DFT results

formula & case & functional & remark & result \\
\hline
amorphous 1:3:2 indium-gallium-zinc oxide & Zn atom (bonded to 4 O; 3.65 Å from the defect) at an O vacancy (charge +2; the missing O was bonded to 3 Ga; nearest metals Ga at 1.9 Å, Ga at 2.1 Å, Ga at 2.4 Å, Ga at 3.3 Å and Ga at 3.3 Å) & DFT-r2SCAN & such values missed their lab check; a learned potential made the glass; includes a lasting rearrangement of the glass & ⁶⁷Zn quadrupole coupling C_Q (eQV_zz/h) 19.7 MHz; electric field gradient asymmetry parameter 0.52 \\
sinoite (Si₂N₂O) & carbon–boron defect pair (C_N–B_Si), charge -1, spin 1/2, about C1 symmetry, nucleus: Si with 1 O at 1.64 Å, 2 N at 1.73 to 1.74 Å and 1 C at 1.81 Å, 1.81 Å from the atom with the most spin & DFT-HSE06 & the isotropic part lacks core polarization & isotropic HFCC of ²⁹Si 40.0 MHz; ²⁹Si dipolar hyperfine coupling T (A∥ = a_iso + 2T) -2.03 MHz \\
the reactant complex of the gas-phase protolysis HfF4 + CH3SH → Hf(CH3S)F3 + HF & singlet & r²SCAN-D4//ωB97X-D3(BJ) & not checked against measurements & ΔH(298 K) relative to separated reactants -60.2 kJ/mol \\
O vacancy near the interface of Hf₀.₅Zr₀.₅O₂/SiO₂ on Si(001) & 1.6 Å into the amorphous SiO2 from interface 2, the first interface of SiO2 with Hf0.5Zr0.5O2, at a site bonded to 2 Si & DFT-HSE06 & one site in one model & net spin moment, q = 0 0.00 Bohr magnetons; shortest Si···Si separation across the vacancy, charge state 0 2.38 Å \\